DFT results

## gallium nitride, complex of a Fe-for-Ga substitution and a Mg-for-Ga substitution, Cs-symmetric defect, net charge 0
RPBE at r2SCAN's lattice results
average distance between the defect Mg atom and 3 neighboring N atoms: 2.020 angstrom

## reaction H2O* + Cl* → HCl* + OH* on Mo(110) precovered with 8.9 Cl per nm², surface cell area 1.12 nm²
r2SCAN+rVV10//rev-vdW-DF2 results
remark: the same calculation in rev-vdW-DF2 missed its lab check on clean surfaces' barriers; the layer rearranges into a higher form than its reference, and a lower one may exist
activation energy Ea (reference: reactants adsorbed separately): 0.60 eV
ETS − E(separately adsorbed products): 0.65 eV

## vanadium on W's site in free-standing monolayer WSi2N4
HSE06 results
remark: a hybrid suits the metal reservoir poorly; not checked against measurements
zero-charge formation energy from bcc V and bcc W metals: -0.16 eV

## Si DB with Si_2O backbonding near the HfSiO4/Si(001) interface, 0.6 Å into the Si from interface 2, the lower (001) face of Si against HfSiO4, total charge 0, reaction: Si-H + HF → Si-F + H2
r2SCAN + transition-state theory with a kT/h prefactor results
remark: one path at one site in one model; an end point may not be fully relaxed; more than one step, with one saddle converged; HSE06 and r2SCAN have different tops; not checked against measurements
lg(kf/s⁻¹), ZPE-corrected, at 125 °C: -3.4
lg(kf/s⁻¹), ZPE-corrected, at 400 °C: 3.5
log10 of the ZPE-corrected reverse rate constant in s⁻¹ at 125 °C: -15.0
log10 of the ZPE-corrected reverse rate constant in s⁻¹ at 400 °C: -3.4

## hydroxylated hexagonal La2O3(0001), with 10.0 OH per nm², etch step HCl(g) → Cl (on 2 La) + H (on 1 OH) (HCl splitting its H-Cl bond, starting over La and O), 1.20 nm² surface cell
r2SCAN+rVV10 results
remark: the surface has many forms, and lower ones may exist; the surface is metastable, as it has a lower form
E_HOMO − E_vac of the slab before reaction: -4.61 eV
LUMO level of the slab before the etch step (E_vac = 0): -0.85 eV
out-of-plane dipole change per cell with the reaction products still adsorbed (relative to the surface before reaction, positive outwards): -0.57 e Å

## hexagonal AlCTi2 (P63/mmc), one He atom captured by the Ti monovacancy, He–Ti coordination number 3, V_Ti rearranged to V_Al + Al_Ti
r2SCAN results
smallest ħω of the three localized He modes in a rigid host lattice: 31 meV
intermediate ħω of the three localized He modes in a rigid host lattice: 34 meV
highest He vibrational frequency ħω in the rigid-lattice approximation: 45 meV

## zircon (ZrSiO4), complex of a F-for-O substitution and a La-for-Zr substitution, charge +1, spin 1/2, about C1 symmetry, nucleus: O with 1 Si at 1.66 Å and 2 Zr at 2.21 to 2.30 Å, 2.26 Å from the atom with the most spin
DD-PBE0 on HSE06 geometries results
remark: the defect's images may have set the spin's place
isotropic hyperfine interaction with the oxygen-17 nucleus: -54.4 MHz
anisotropic ¹⁷O hyperfine coupling constant b (A∥ = a + 2b): -58.0 MHz
spin density integrated over the atom's Voronoi cell: 0.348 electrons

## an extra Ni atom in amorphous Ta3N5, charge +3, Fermi level at mid-gap, mean over cells' lowest sites
PBEsol on r2SCAN geometries results
remark: not checked against measurements; a learned potential made the glass
solution energy with respect to elemental bulk Ni: -0.33 eV
solution energy relative to an isolated Ni atom: -5.79 eV